| Crystal | Symmetry | Case | Theory | Remark | Result |
|---|---|---|---|---|---|
| TaSi2 | P6222 | free-standing 0.82 nm diameter [10-10] nanowire, 30 atoms per repeat, as Ta10Si20, 300 K, current along the wire | RPBE on rescaled r2SCAN geometries | not checked against measurements | ballistic Landauer conductance at μ − E<sub>F</sub> = -0.2 eV 3.06 G₀; ballistic Landauer conductance at μ − E<sub>F</sub> = -0.1 eV 3.25 G₀; ballistic Landauer conductance at μ − E<sub>F</sub> = +0.1 eV 2.94 G₀; ballistic Landauer conductance at μ − E<sub>F</sub> = +0.2 eV 3.30 G₀ |
| HfSi<sub>2</sub> | Cmcm | freestanding [001]-oriented nanowire, 1.3 nm in diameter,, 30 atoms per unit cell, composition Hf<sub>10</sub>Si<sub>20</sub>, T = 300 K, transport along the wire axis | PBEsol on rescaled r2SCAN geometries | not checked against measurements | ballistic Landauer conductance 6.14 G₀; Sharvin conductance per unit cross section G<sub>Sh</sub>/A 0.361 ×10¹⁵ S/m²; conductance per unit cross section relative to bulk in the ballistic limit 0.855; conductivity normalised by its bulk value at the same constant τ 0.472 |
| NiAl | Pm-3m | free-standing 2.33 nm diameter [100] nanowire, 104 atoms per repeat, as Al52Ni52, 300 K, current along the wire | PBEsol on rescaled r2SCAN geometries | not checked against measurements | ballistic Landauer conductance at μ − E<sub>F</sub> = -0.2 eV 44.8 G₀; ballistic Landauer conductance at μ − E<sub>F</sub> = -0.1 eV 43.8 G₀; ballistic Landauer conductance at μ − E<sub>F</sub> = +0.1 eV 41.1 G₀; ballistic Landauer conductance at μ − E<sub>F</sub> = +0.2 eV 42.1 G₀ |
| TiSi | Pnma | freestanding [010]-oriented nanowire, 1.02 nm in diameter,, 20 atoms per unit cell, composition Ti<sub>10</sub>Si<sub>10</sub>, T = 300 K, transport along the wire axis | RPBE on rescaled r2SCAN geometries | not checked against measurements | ballistic Landauer conductance 3.89 G₀; Sharvin conductance per unit cross section G<sub>Sh</sub>/A 0.363 ×10¹⁵ S/m²; conductance per unit cross section relative to bulk in the ballistic limit 1.44; conductivity normalised by its bulk value at the same constant τ 0.831; percentage of ballistic conductance from the spin channel that dominates transport 55 % |
| PtAl<sub>2</sub> | Fm-3m | freestanding [110]-oriented nanowire, 0.46 nm in diameter,, 4 atoms per unit cell, composition Al<sub>3</sub>Pt, T = 300 K, transport along the wire axis | r2SCAN meta-GGA | not checked against measurements; another spin state competes | ballistic Landauer conductance at μ − E<sub>F</sub> = -0.2 eV 2.13 G₀; ballistic Landauer conductance at μ − E<sub>F</sub> = -0.1 eV 3.59 G₀; ballistic Landauer conductance at μ − E<sub>F</sub> = +0.1 eV 3.93 G₀; ballistic Landauer conductance at μ − E<sub>F</sub> = +0.2 eV 2.59 G₀ |
| TiSi<sub>2</sub> | Fddd | freestanding [100]-oriented nanowire, 2.03 nm in diameter,, a shortest and c longest, Ti<sub>37</sub>Si<sub>74</sub> per period, 111 atoms in total, 300 K, current parallel to the wire | r2SCAN meta-GGA | not checked against measurements | ballistic Landauer conductance at μ − E<sub>F</sub> = -0.2 eV 22.4 G₀; ballistic Landauer conductance at μ − E<sub>F</sub> = -0.1 eV 21.4 G₀; ballistic Landauer conductance at μ − E<sub>F</sub> = +0.1 eV 20.4 G₀; ballistic Landauer conductance at μ − E<sub>F</sub> = +0.2 eV 19.5 G₀ |
| Al<sub>3</sub>Ir | P6<sub>3</sub>/mmc | freestanding [2-1-10]-oriented nanowire, 0.85 nm in diameter,, 16 atoms per unit cell, composition Al<sub>12</sub>Ir<sub>4</sub>, T = 300 K, transport along the wire axis | PBEsol + non-self-consistent spin-orbit coupling on rescaled r2SCAN geometries | not checked against measurements; partly reconstructed from the ideal cut | ballistic Landauer conductance 2.95 G₀; Sharvin conductance per unit cross section G<sub>Sh</sub>/A 0.399 ×10¹⁵ S/m²; conductance per unit cross section relative to bulk in the ballistic limit 1.49; conductivity normalised by its bulk value at the same constant τ 0.933 |
| TiAl | P4/mmm | free-standing 1.71 nm diameter [110] nanowire, indices of the four-atom cell, 40 atoms per repeat, as Al20Ti20, 300 K, current along the wire | PBEsol on rescaled r2SCAN geometries | not checked against measurements | ballistic Landauer conductance 15.5 G₀; Sharvin conductance per unit cross section G<sub>Sh</sub>/A 0.532 ×10¹⁵ S/m²; conductance per unit cross section relative to bulk in the ballistic limit 0.599; conductivity normalised by its bulk value at the same constant τ 0.357; majority-spin fraction of the ballistic conductance 46 % |
| Ru<sub>2</sub>Al<sub>3</sub> | I4/mmm | freestanding [100]-oriented nanowire, 1.34 nm in diameter,, 32 atoms per unit cell, composition Al<sub>19</sub>Ru<sub>13</sub>, T = 300 K, transport along the wire axis | r2SCAN meta-GGA | not checked against measurements; magnetic here, unlike the bulk, perhaps spuriously; its moments gain little, and may vanish with more k-points; another spin state competes | ballistic Landauer conductance 11.4 G₀; Sharvin conductance per unit cross section G<sub>Sh</sub>/A 0.629 ×10¹⁵ S/m²; conductance per unit cross section relative to bulk in the ballistic limit 1.29; conductivity normalised by its bulk value at the same constant τ 1.03; percentage of ballistic conductance from the spin channel that dominates transport 50 % |
| TaC | Fm-3m | free-standing 0.6 nm diameter [110] nanowire, 8 atoms per repeat, as Ta4C4, 300 K, current along the wire | PBEsol on rescaled r2SCAN geometries | not checked against measurements | ballistic Landauer conductance at μ − E<sub>F</sub> = -0.2 eV 2.12 G₀; ballistic Landauer conductance at μ − E<sub>F</sub> = -0.1 eV 1.06 G₀; ballistic Landauer conductance at μ − E<sub>F</sub> = +0.1 eV 2.25 G₀; ballistic Landauer conductance at μ − E<sub>F</sub> = +0.2 eV 3.65 G₀ |
| Ti | P6<sub>3</sub>/mmc | freestanding [2-1-10]-oriented nanowire, 0.87 nm in diameter,, 10 atoms/cell, 300 K, I ∥ wire axis | r2SCAN meta-GGA | not checked against measurements; magnetic here, unlike the bulk, perhaps spuriously; functionals differ widely on its moments; a lower magnetic state may have been missed | ballistic Landauer conductance at μ − E<sub>F</sub> = -0.2 eV 6.12 G₀; ballistic Landauer conductance at μ − E<sub>F</sub> = -0.1 eV 6.32 G₀; ballistic Landauer conductance at μ − E<sub>F</sub> = +0.1 eV 5.40 G₀; ballistic Landauer conductance at μ − E<sub>F</sub> = +0.2 eV 3.73 G₀ |
| RhSi | P2<sub>1</sub>3 | freestanding [110]-oriented nanowire, 0.44 nm in diameter,, 8 atoms per unit cell, composition Rh<sub>4</sub>Si<sub>4</sub>, T = 300 K, transport along the wire axis | r2SCAN meta-GGA | not checked against measurements; partly reconstructed from the ideal cut; magnetic here, unlike the bulk, perhaps spuriously; another spin state competes; another spin state is nearly tied, and may conduct very differently | ballistic Landauer conductance 1.38 G₀; Sharvin conductance per unit cross section G<sub>Sh</sub>/A 0.690 ×10¹⁵ S/m²; conductance per unit cross section relative to bulk in the ballistic limit 7.03; conductivity normalised by its bulk value at the same constant τ 11.7; majority-spin fraction of the ballistic conductance 36 % |